Relaxed structures from a DFT study of CoCp2 adsorbed on amorphous HfO2 with 6.7 F per nm²

They can include metastable forms and reference structures, such as a clean host or a free molecule. Learned potentials proposed many of the starting structures, and made any amorphous part.

A slab (C10CoF8H16Hf28O55, net moment 1 μB), relaxed in r2SCAN+rVV10 with the first 49 atoms held:
118
Lattice="11.0452 0 0 -0.3012 10.8186 0 0 0 34" pbc="T T F"
H 3.936 6.808 5
O 4.146 7.473 5.655
H 0.503 1.544 6.021
H 2.618 3.776 6.006
O 1.034 0.885 6.479
O 1.971 3.436 6.627
H 6.892 8.544 6.691
O 1.544 9.102 6.869
O 9.528 8.735 7.066
Hf 3.057 7.979 7.209
H 4.377 10.627 7.22
O 2.018 6.307 7.3
O 4.565 9.685 7.311
O 6.901 8.257 7.61
Hf -0.088 9.996 7.559
O 10.165 4.413 7.75
Hf 2.333 1.742 7.914
O 4.261 1.958 7.916
Hf 1.026 4.792 7.981
H 6.879 6.044 7.958
O 9.872 0.572 8.287
O 6.962 5.309 8.578
O 7.571 2.533 8.751
Hf 8.725 8.243 8.782
O 1.72 0.124 8.932
Hf 5.617 9.168 9.042
O 1.548 3.061 9.13
Hf 8.717 4.309 9.109
O 3.958 7.954 9.117
Hf 5.618 2.347 9.356
O 9.403 6.454 9.389
O 10.53 9.066 9.431
O 5.564 0.263 9.567
Hf 8.797 1.012 9.78
O 7.66 9.826 9.836
O 0.983 5.385 9.872
O 5.046 4.194 9.951
O 6.887 7.56 9.973
O 9.74 2.813 10.215
Hf 6.206 5.764 10.69
O 1.466 8.172 10.661
Hf 0.733 10.249 10.7
Hf -0.152 6.857 10.828
Hf 0.517 3.438 10.92
O 7.726 4.499 10.956
O 4.279 2.079 11.061
O 6.846 1.814 11.203
Hf 3.387 7.977 11.179
O 5.192 9.052 11.168
O 9.951 0.186 11.257
O 0.981 1.494 11.352
O 4.179 6.145 11.359
O 10.294 5.044 11.609
O 2.764 10.181 11.579
Hf 5.184 0.325 11.653
Hf 4.036 3.96 11.812
O 9.395 8.114 11.821
Hf 7.378 8.718 11.766
O 2.052 4.106 12.186
O 6.843 6.844 12.389
Hf 7.385 3.191 12.601
O 6.699 10.459 12.59
O 5.773 4.409 12.656
O 0.408 9.879 12.727
O 0.397 6.848 12.936
Hf 10.729 1.055 12.989
O -0.037 3.14 13.219
O 2.974 8.083 13.239
O 8.8 1.796 13.321
O 4.409 0.144 13.528
O 3.793 2.741 13.541
Hf 10.299 5.112 13.595
O 8.308 4.735 13.731
Hf 2.215 10.099 13.739
Hf 10.11 8.589 13.765
O 7.868 8.616 13.943
O 1.527 1.17 14.025
O 6.406 1.95 14.004
Hf 1.91 3.289 14.112
Hf 7.486 6.588 14.237
Hf 7.797 0.321 14.262
O 9.499 10.491 14.296
O 3.318 5.162 14.39
Hf 1.903 6.851 14.402
O 9.488 6.788 14.641
O 0.859 5.018 14.839
F 5.479 7.109 14.795
Hf 4.614 1.588 14.913
O 0.945 8.597 14.873
F 3.022 10.816 15.636
F 6.209 0.156 15.663
F 5.197 3.502 15.832
Hf 4.63 5.491 15.787
F 2.861 2.623 15.873
F 6.783 5.527 15.92
F 3.164 7.038 16.07
H 9.53 4.473 16.372
H 7.319 2.985 16.53
C 9.509 3.397 16.475
C 10.631 2.542 16.632
C 8.325 2.6 16.587
C 8.713 1.223 16.709
H 0.623 2.84 16.69
C 10.142 1.222 16.861
H 8.06 0.427 17.043
H 10.761 0.354 17.03
F 4.253 5.287 17.642
Co 9.422 2.485 18.316
H 9.758 5.01 19.608
H 7.349 3.802 19.657
C 8.299 3.314 19.816
C 9.583 3.964 19.806
C 10.563 2.981 20.012
H 0.586 3.13 20.003
C 8.491 1.939 20.119
H 7.719 1.19 20.202
C 9.891 1.715 20.161
H 10.378 0.765 20.317

A slab (C10CoF8H16Hf28O55, net moment 1 μB), relaxed in r2SCAN+rVV10 with the first 49 atoms held:
118
Lattice="11.0452 0 0 -0.3012 10.8186 0 0 0 34" pbc="T T F"
H 3.936 6.808 5
O 4.146 7.473 5.655
H 0.503 1.544 6.021
H 2.618 3.776 6.006
O 1.034 0.885 6.479
O 1.971 3.436 6.627
H 6.892 8.544 6.691
O 1.544 9.102 6.869
O 9.528 8.735 7.066
Hf 3.057 7.979 7.209
H 4.377 10.627 7.22
O 2.018 6.307 7.3
O 4.565 9.685 7.311
O 6.901 8.257 7.61
Hf -0.088 9.996 7.559
O 10.165 4.413 7.75
Hf 2.333 1.742 7.914
O 4.261 1.958 7.916
Hf 1.026 4.792 7.981
H 6.879 6.044 7.958
O 9.872 0.572 8.287
O 6.962 5.309 8.578
O 7.571 2.533 8.751
Hf 8.725 8.243 8.782
O 1.72 0.124 8.932
Hf 5.617 9.168 9.042
O 1.548 3.061 9.13
Hf 8.717 4.309 9.109
O 3.958 7.954 9.117
Hf 5.618 2.347 9.356
O 9.403 6.454 9.389
O 10.53 9.066 9.431
O 5.564 0.263 9.567
Hf 8.797 1.012 9.78
O 7.66 9.826 9.836
O 0.983 5.385 9.872
O 5.046 4.194 9.951
O 6.887 7.56 9.973
O 9.74 2.813 10.215
Hf 6.206 5.764 10.69
O 1.466 8.172 10.661
Hf 0.733 10.249 10.7
Hf -0.152 6.857 10.828
Hf 0.517 3.438 10.92
O 7.726 4.499 10.956
O 4.279 2.079 11.061
O 6.846 1.814 11.203
Hf 3.387 7.977 11.179
O 5.192 9.052 11.168
O 9.951 0.186 11.257
O 0.982 1.493 11.352
O 4.179 6.145 11.359
O 10.294 5.044 11.609
O 2.764 10.181 11.579
Hf 5.184 0.325 11.653
Hf 4.036 3.96 11.812
O 9.395 8.113 11.821
Hf 7.378 8.718 11.767
O 2.052 4.106 12.186
O 6.843 6.844 12.389
Hf 7.385 3.191 12.601
O 6.699 10.459 12.591
O 5.773 4.408 12.657
O 0.408 9.879 12.727
O 0.397 6.848 12.936
Hf 10.729 1.054 12.989
O -0.037 3.14 13.218
O 2.974 8.082 13.239
O 8.8 1.796 13.322
O 4.409 0.143 13.529
O 3.793 2.74 13.541
Hf 10.299 5.112 13.595
O 8.308 4.734 13.732
Hf 2.215 10.099 13.739
Hf 10.11 8.589 13.765
O 7.868 8.615 13.943
O 1.527 1.17 14.025
O 6.407 1.95 14.004
Hf 1.911 3.289 14.112
Hf 7.486 6.587 14.238
Hf 7.797 0.321 14.262
O 9.499 10.49 14.295
O 3.318 5.162 14.39
Hf 1.903 6.85 14.402
O 9.488 6.788 14.642
O 0.859 5.017 14.839
F 5.479 7.108 14.794
Hf 4.615 1.587 14.914
O 0.945 8.596 14.873
F 3.022 10.816 15.636
F 6.21 0.156 15.663
F 5.198 3.502 15.832
Hf 4.631 5.49 15.787
F 2.861 2.623 15.873
F 6.783 5.527 15.921
F 3.164 7.037 16.071
H 9.529 4.462 16.375
H 7.32 2.972 16.549
C 9.51 3.386 16.478
C 10.633 2.532 16.626
C 8.327 2.588 16.597
C 8.717 1.211 16.712
H 0.626 2.83 16.678
C 10.147 1.211 16.856
H 10.768 0.343 17.019
H 8.067 0.413 17.048
F 4.253 5.286 17.642
Co 9.439 2.47 18.317
H 9.692 5.004 19.613
H 7.336 3.697 19.703
C 8.308 3.247 19.841
C 9.564 3.951 19.809
C 10.589 3.012 19.999
H 0.605 3.205 19.974
C 9.974 1.718 20.149
C 8.563 1.882 20.135
H 7.825 1.101 20.23
H 10.503 0.788 20.292

A slab (C10CoF8H16Hf28O55, net moment 1 μB), relaxed in r2SCAN+rVV10 with the first 49 atoms held:
118
Lattice="11.0452 0 0 -0.3012 10.8186 0 0 0 34" pbc="T T F"
H 3.936 6.808 5
O 4.146 7.473 5.655
H 0.503 1.544 6.021
H 2.618 3.776 6.006
O 1.034 0.885 6.479
O 1.971 3.436 6.627
H 6.892 8.544 6.691
O 1.544 9.102 6.869
O 9.528 8.735 7.066
Hf 3.057 7.979 7.209
H 4.377 10.627 7.22
O 2.018 6.307 7.3
O 4.565 9.685 7.311
O 6.901 8.257 7.61
Hf -0.088 9.996 7.559
O 10.165 4.413 7.75
Hf 2.333 1.742 7.914
O 4.261 1.958 7.916
Hf 1.026 4.792 7.981
H 6.879 6.044 7.958
O 9.872 0.572 8.287
O 6.962 5.309 8.578
O 7.571 2.533 8.751
Hf 8.725 8.243 8.782
O 1.72 0.124 8.932
Hf 5.617 9.168 9.042
O 1.548 3.061 9.13
Hf 8.717 4.309 9.109
O 3.958 7.954 9.117
Hf 5.618 2.347 9.356
O 9.403 6.454 9.389
O 10.53 9.066 9.431
O 5.564 0.263 9.567
Hf 8.797 1.012 9.78
O 7.66 9.826 9.836
O 0.983 5.385 9.872
O 5.046 4.194 9.951
O 6.887 7.56 9.973
O 9.74 2.813 10.215
Hf 6.206 5.764 10.69
O 1.466 8.172 10.661
Hf 0.733 10.249 10.7
Hf -0.152 6.857 10.828
Hf 0.517 3.438 10.92
O 7.726 4.499 10.956
O 4.279 2.079 11.061
O 6.846 1.814 11.203
Hf 3.387 7.977 11.179
O 5.192 9.052 11.168
O 9.962 0.182 11.247
O 0.984 1.498 11.352
O 4.18 6.146 11.36
O 10.292 5.043 11.605
O 2.765 10.18 11.581
Hf 5.188 0.324 11.655
Hf 4.037 3.959 11.812
O 9.397 8.116 11.825
Hf 7.378 8.717 11.769
O 2.051 4.107 12.187
O 6.856 6.837 12.39
Hf 7.388 3.189 12.6
O 6.697 10.457 12.588
O 5.774 4.411 12.656
O 0.41 9.88 12.728
O 0.405 6.845 12.934
Hf 10.728 1.055 12.982
O -0.042 3.141 13.234
O 2.972 8.08 13.242
O 8.795 1.787 13.288
O 4.409 0.146 13.53
O 3.798 2.744 13.544
Hf 10.302 5.123 13.588
Hf 2.216 10.101 13.738
O 8.32 4.717 13.759
Hf 10.109 8.597 13.769
O 7.863 8.616 13.95
O 1.53 1.174 14.021
O 6.41 1.953 14.007
Hf 1.916 3.293 14.113
Hf 7.487 6.584 14.243
Hf 7.8 0.317 14.267
O 9.495 10.496 14.286
O 3.306 5.157 14.4
Hf 1.902 6.851 14.407
O 9.489 6.794 14.631
F 5.472 7.097 14.784
Hf 4.62 1.589 14.916
O 0.841 5.006 14.853
O 0.944 8.596 14.876
F 3.318 0.002 15.64
F 6.208 0.152 15.664
F 5.197 3.494 15.843
Hf 4.631 5.481 15.791
F 2.845 2.618 15.875
H 10.262 3 15.935
F 6.777 5.53 15.924
F 3.167 7.039 16.071
C 9.978 2.052 16.37
H 7.748 2.2 16.409
C 8.627 1.573 16.497
H 0.913 1.091 16.793
C 10.88 1.051 16.846
C 8.723 0.365 17.275
C 10.104 0.012 17.408
F 4.254 5.295 17.647
H 7.583 10.608 17.639
H 10.185 9.934 17.87
Co 9.698 1.809 18.369
H 10.289 4.524 18.659
C 10.013 3.643 19.22
H 7.779 3.727 19.236
C 8.69 3.234 19.537
H 0.969 2.765 19.738
C 10.939 2.712 19.81
C 8.795 1.987 20.205
C 10.189 1.691 20.414
H 7.97 1.376 20.539
H 10.58 0.811 20.901

A slab (C10CoF8H16Hf28O55, net moment 1 μB), relaxed in r2SCAN+rVV10 with the first 49 atoms held:
118
Lattice="11.0452 0 0 -0.3012 10.8186 0 0 0 34" pbc="T T F"
H 3.936 6.808 5
O 4.146 7.473 5.655
H 0.503 1.544 6.021
H 2.618 3.776 6.006
O 1.034 0.885 6.479
O 1.971 3.436 6.627
H 6.892 8.544 6.691
O 1.544 9.102 6.869
O 9.528 8.735 7.066
Hf 3.057 7.979 7.209
H 4.377 10.627 7.22
O 2.018 6.307 7.3
O 4.565 9.685 7.311
O 6.901 8.257 7.61
Hf -0.088 9.996 7.559
O 10.165 4.413 7.75
Hf 2.333 1.742 7.914
O 4.261 1.958 7.916
Hf 1.026 4.792 7.981
H 6.879 6.044 7.958
O 9.872 0.572 8.287
O 6.962 5.309 8.578
O 7.571 2.533 8.751
Hf 8.725 8.243 8.782
O 1.72 0.124 8.932
Hf 5.617 9.168 9.042
O 1.548 3.061 9.13
Hf 8.717 4.309 9.109
O 3.958 7.954 9.117
Hf 5.618 2.347 9.356
O 9.403 6.454 9.389
O 10.53 9.066 9.431
O 5.564 0.263 9.567
Hf 8.797 1.012 9.78
O 7.66 9.826 9.836
O 0.983 5.385 9.872
O 5.046 4.194 9.951
O 6.887 7.56 9.973
O 9.74 2.813 10.215
Hf 6.206 5.764 10.69
O 1.466 8.172 10.661
Hf 0.733 10.249 10.7
Hf -0.152 6.857 10.828
Hf 0.517 3.438 10.92
O 7.726 4.499 10.956
O 4.279 2.079 11.061
O 6.846 1.814 11.203
Hf 3.387 7.977 11.179
O 5.192 9.052 11.168
O 9.963 0.182 11.247
O 0.984 1.498 11.352
O 4.18 6.146 11.36
O 10.292 5.043 11.605
O 2.765 10.18 11.581
Hf 5.187 0.324 11.655
Hf 4.037 3.959 11.812
O 9.397 8.116 11.825
Hf 7.378 8.717 11.769
O 2.051 4.106 12.187
O 6.856 6.837 12.39
Hf 7.388 3.189 12.6
O 6.697 10.457 12.588
O 5.774 4.411 12.656
O 0.41 9.88 12.728
O 0.405 6.845 12.934
Hf 10.728 1.055 12.982
O -0.042 3.141 13.235
O 2.972 8.08 13.242
O 8.795 1.787 13.289
O 4.409 0.146 13.531
O 3.798 2.744 13.544
Hf 10.302 5.123 13.589
Hf 2.216 10.101 13.738
O 8.32 4.717 13.759
Hf 10.109 8.596 13.769
O 7.862 8.615 13.949
O 1.529 1.173 14.021
O 6.41 1.953 14.008
Hf 1.916 3.293 14.114
Hf 7.487 6.584 14.243
Hf 7.8 0.317 14.267
O 9.494 10.495 14.282
O 3.305 5.157 14.4
Hf 1.902 6.851 14.407
O 9.489 6.793 14.631
F 5.472 7.097 14.783
Hf 4.62 1.59 14.917
O 0.841 5.006 14.854
O 0.944 8.596 14.876
F 3.317 0.001 15.64
F 6.206 0.153 15.664
F 5.197 3.495 15.843
Hf 4.631 5.482 15.791
F 2.845 2.617 15.875
F 6.777 5.531 15.925
H 10.293 2.962 15.964
F 3.167 7.04 16.07
C 9.997 2.012 16.387
H 7.768 2.188 16.423
C 8.639 1.55 16.505
H 0.917 1.019 16.798
C 10.884 0.993 16.851
C 8.717 0.331 17.268
C 9.792 10.777 17.398
F 4.253 5.297 17.647
H 7.57 10.58 17.623
H 10.161 9.869 17.851
Co 9.71 1.747 18.383
H 10.65 4.347 18.76
H 8.015 3.904 19.139
C 10.215 3.509 19.285
C 8.823 3.286 19.498
H 0.985 2.367 19.944
C 10.956 2.463 19.934
C 8.702 2.039 20.154
H 7.778 1.547 20.417
C 10.026 1.545 20.445
H 10.252 0.614 20.942

A slab (C10CoF8H16Hf28O55, net moment 1 μB), relaxed in r2SCAN+rVV10 with the first 49 atoms held:
118
Lattice="11.0452 0 0 -0.3012 10.8186 0 0 0 34" pbc="T T F"
H 3.936 6.808 5
O 4.146 7.473 5.655
H 0.503 1.544 6.021
H 2.618 3.776 6.006
O 1.034 0.885 6.479
O 1.971 3.436 6.627
H 6.892 8.544 6.691
O 1.544 9.102 6.869
O 9.528 8.735 7.066
Hf 3.057 7.979 7.209
H 4.377 10.627 7.22
O 2.018 6.307 7.3
O 4.565 9.685 7.311
O 6.901 8.257 7.61
Hf -0.088 9.996 7.559
O 10.165 4.413 7.75
Hf 2.333 1.742 7.914
O 4.261 1.958 7.916
Hf 1.026 4.792 7.981
H 6.879 6.044 7.958
O 9.872 0.572 8.287
O 6.962 5.309 8.578
O 7.571 2.533 8.751
Hf 8.725 8.243 8.782
O 1.72 0.124 8.932
Hf 5.617 9.168 9.042
O 1.548 3.061 9.13
Hf 8.717 4.309 9.109
O 3.958 7.954 9.117
Hf 5.618 2.347 9.356
O 9.403 6.454 9.389
O 10.53 9.066 9.431
O 5.564 0.263 9.567
Hf 8.797 1.012 9.78
O 7.66 9.826 9.836
O 0.983 5.385 9.872
O 5.046 4.194 9.951
O 6.887 7.56 9.973
O 9.74 2.813 10.215
Hf 6.206 5.764 10.69
O 1.466 8.172 10.661
Hf 0.733 10.249 10.7
Hf -0.152 6.857 10.828
Hf 0.517 3.438 10.92
O 7.726 4.499 10.956
O 4.279 2.079 11.061
O 6.846 1.814 11.203
Hf 3.387 7.977 11.179
O 5.192 9.052 11.168
O 9.951 0.186 11.257
O 0.982 1.494 11.352
O 4.179 6.145 11.359
O 10.294 5.044 11.609
O 2.765 10.181 11.579
Hf 5.184 0.325 11.653
Hf 4.036 3.96 11.812
O 9.395 8.113 11.82
Hf 7.378 8.718 11.767
O 2.052 4.106 12.186
O 6.843 6.843 12.389
Hf 7.386 3.191 12.601
O 6.699 10.459 12.59
O 5.773 4.408 12.657
O 0.408 9.879 12.727
O 0.397 6.848 12.936
Hf 10.729 1.054 12.988
O -0.037 3.14 13.219
O 2.974 8.082 13.239
O 8.8 1.797 13.323
O 4.41 0.143 13.529
O 3.793 2.74 13.541
Hf 10.299 5.112 13.596
O 8.309 4.734 13.732
Hf 2.215 10.099 13.739
Hf 10.11 8.588 13.764
O 7.868 8.614 13.943
O 1.527 1.17 14.025
O 6.407 1.95 14.004
Hf 1.91 3.289 14.112
Hf 7.485 6.587 14.238
Hf 7.796 0.321 14.262
O 9.498 10.489 14.293
O 3.318 5.162 14.39
Hf 1.903 6.85 14.403
O 9.488 6.788 14.641
O 0.859 5.018 14.839
F 5.479 7.108 14.795
Hf 4.615 1.588 14.914
O 0.945 8.597 14.873
F 3.022 10.816 15.636
F 6.212 0.158 15.666
F 5.198 3.501 15.833
Hf 4.63 5.489 15.787
F 2.86 2.623 15.873
F 6.782 5.526 15.921
F 3.165 7.038 16.07
H 9.495 4.468 16.41
C 9.492 3.39 16.498
C 10.629 2.55 16.613
C 8.323 2.574 16.622
H 7.31 2.945 16.596
C 8.733 1.201 16.707
H 0.617 2.863 16.657
C 10.165 1.218 16.827
H 8.098 0.388 17.04
H 10.8 0.355 16.964
F 4.249 5.285 17.642
Co 9.467 2.437 18.322
H 9.506 4.954 19.657
H 7.301 3.414 19.813
C 9.496 3.89 19.835
C 8.318 3.063 19.906
H 0.607 3.363 19.922
C 10.619 3.06 19.979
C 10.144 1.71 20.114
H 10.769 0.835 20.215
C 8.721 1.728 20.154
H 8.074 0.872 20.259

A slab (C10CoF8H16Hf28O55, net moment 1 μB), relaxed in r2SCAN+rVV10 with the first 49 atoms held:
118
Lattice="11.0452 0 0 -0.3012 10.8186 0 0 0 34" pbc="T T F"
H 3.936 6.808 5
O 4.146 7.473 5.655
H 0.503 1.544 6.021
H 2.618 3.776 6.006
O 1.034 0.885 6.479
O 1.971 3.436 6.627
H 6.892 8.544 6.691
O 1.544 9.102 6.869
O 9.528 8.735 7.066
Hf 3.057 7.979 7.209
H 4.377 10.627 7.22
O 2.018 6.307 7.3
O 4.565 9.685 7.311
O 6.901 8.257 7.61
Hf -0.088 9.996 7.559
O 10.165 4.413 7.75
Hf 2.333 1.742 7.914
O 4.261 1.958 7.916
Hf 1.026 4.792 7.981
H 6.879 6.044 7.958
O 9.872 0.572 8.287
O 6.962 5.309 8.578
O 7.571 2.533 8.751
Hf 8.725 8.243 8.782
O 1.72 0.124 8.932
Hf 5.617 9.168 9.042
O 1.548 3.061 9.13
Hf 8.717 4.309 9.109
O 3.958 7.954 9.117
Hf 5.618 2.347 9.356
O 9.403 6.454 9.389
O 10.53 9.066 9.431
O 5.564 0.263 9.567
Hf 8.797 1.012 9.78
O 7.66 9.826 9.836
O 0.983 5.385 9.872
O 5.046 4.194 9.951
O 6.887 7.56 9.973
O 9.74 2.813 10.215
Hf 6.206 5.764 10.69
O 1.466 8.172 10.661
Hf 0.733 10.249 10.7
Hf -0.152 6.857 10.828
Hf 0.517 3.438 10.92
O 7.726 4.499 10.956
O 4.279 2.079 11.061
O 6.846 1.814 11.203
Hf 3.387 7.977 11.179
O 5.192 9.052 11.168
O 9.963 0.182 11.247
O 0.984 1.498 11.352
O 4.18 6.146 11.36
O 10.292 5.043 11.605
O 2.765 10.18 11.581
Hf 5.187 0.324 11.655
Hf 4.037 3.959 11.811
O 9.397 8.116 11.825
Hf 7.378 8.717 11.769
O 2.051 4.107 12.187
O 6.856 6.837 12.39
Hf 7.388 3.19 12.6
O 6.697 10.457 12.589
O 5.774 4.411 12.656
O 0.41 9.88 12.728
O 0.405 6.845 12.934
Hf 10.728 1.055 12.982
O -0.042 3.141 13.234
O 2.972 8.08 13.242
O 8.795 1.787 13.288
O 4.409 0.146 13.531
O 3.798 2.744 13.544
Hf 10.302 5.123 13.589
Hf 2.216 10.101 13.738
O 8.32 4.717 13.759
Hf 10.109 8.596 13.769
O 7.863 8.615 13.949
O 1.53 1.173 14.021
O 6.41 1.953 14.007
Hf 1.916 3.293 14.114
Hf 7.487 6.584 14.243
Hf 7.8 0.318 14.267
O 9.494 10.495 14.283
O 3.305 5.157 14.4
Hf 1.901 6.851 14.407
O 9.489 6.794 14.631
F 5.472 7.097 14.783
Hf 4.62 1.59 14.916
O 0.841 5.006 14.854
O 0.944 8.597 14.876
F 3.318 0.002 15.64
F 6.208 0.155 15.665
F 5.197 3.495 15.842
Hf 4.631 5.482 15.791
F 2.844 2.618 15.875
F 6.777 5.532 15.925
H 10.295 2.981 15.957
F 3.167 7.04 16.07
C 9.997 2.032 16.38
H 7.769 2.207 16.411
C 8.64 1.569 16.498
H 0.918 1.042 16.799
C 10.885 1.015 16.849
C 8.718 0.352 17.265
C 9.792 10.8 17.399
F 4.253 5.297 17.647
H 7.569 10.603 17.62
H 10.161 9.894 17.855
Co 9.707 1.773 18.377
H 10.656 4.371 18.75
H 8.018 3.94 19.117
C 10.216 3.536 19.276
C 8.821 3.32 19.483
H 0.977 2.389 19.947
C 10.949 2.49 19.931
C 8.692 2.076 20.142
H 7.765 1.588 20.402
C 10.012 1.577 20.441
H 10.232 0.647 20.942
